When ordered HfCoIrGa0.5Al0.5 (space group P-4m2, No. 115) is calculated with DFT-r2SCAN, the log moment slope with log volume is 1.10 and the hydrostatic bulk modulus is 197 GPa.
We ran DFT-r2SCAN on Co8Ge (space group I4/mmm, No. 139) and found that its log moment slope with log volume is 0.46 and its hydrostatic bulk modulus is 187 GPa.
We ran DFT-r2SCAN on TiCr2Mn (space group F-43m, No. 216) and found that its log moment slope with log volume is 2.42 and its hydrostatic bulk modulus is 97.1 GPa.
When Nb7Fe3B8 (space group P6/mmm, No. 191) is calculated with DFT-r2SCAN, the log moment slope with log volume is 1.40 and the hydrostatic bulk modulus is 256 GPa.
We ran DFT-r2SCAN on MnCoIrGa (space group F-43m, No. 216) and found that its log moment slope with log volume is 0.73 and its hydrostatic bulk modulus is 187 GPa.
When Fe3Al2Ge (space group P63/mmc) is calculated with DFT-r2SCAN, the log moment slope with log volume is 1.03 and the hydrostatic bulk modulus is 142 GPa.
We ran DFT-r2SCAN on SrAg3F12 (space group R-3c, No. 167) and found that its log moment slope with log volume is 0.06 and its hydrostatic bulk modulus is 24.4 GPa.
When Mn4Co8Ga3As (space group R-3m, No. 166) is calculated with DFT-r2SCAN, the log moment slope with log volume is 0.64 and the hydrostatic bulk modulus is 197 GPa.